Simulation summary

ZnGeN₂ (P3m1, No. 156), (112̄0)-oriented surface, 4.8 Å film by PET-MAD-S 1.6 (machine-learned potential) → specific surface energy 1.5 J m-2
MnTiO₃ (R3c, No. 161), neutral Mn(Ti), 40-atom cell, from the pure elements by r²SCAN (remark: doubtful: it includes the strain energy of another functional's geometry) → formation energy 4.4 eV
H₂FeO₂, Co(Fe) in a sheet, 1 in 7 by r²SCAN (remark: doubtful: the moment doesn't fit the electron count, so bands are partly filled on this k-mesh) → computed largest spacing between adjacent energy levels near the Fermi level 0.917 eV, computed energy gap between occupied and unoccupied states 0.000 eV
Al, Cd(Al), 1.85% Cd by LDA (remark: doubtful: the k-mesh, or the interpolation on it, may be too coarse) → DOS near EF (about ±0.4 eV) 0.336 states/eV per atom